First-principles data

We ran DFT-r2SCAN on the 119Sn Mössbauer spectrum of Ba2Au4Sn3Sb in P-4m2 and found that its ⟨δ⟩ relative to CaSnO3 or SnO2 is 2.11 mm/s.
We ran DFT-r2SCAN on perovskite-type RbNbO3 in Amm2, orthorhombic and found that its bulk modulus B0 is 94 GPa.
We ran r²SCAN+rVV10 on K3Pm3NpS8 in R-3m and found that its splitting between the top valence band and the next same-spin band is 0.17 eV.
When Sr3CrV2O9 in P-3m1, trigonal is calculated with r²SCAN+U, the μ0M is 0.14 T and the Fermi-level spin polarization is -100 %.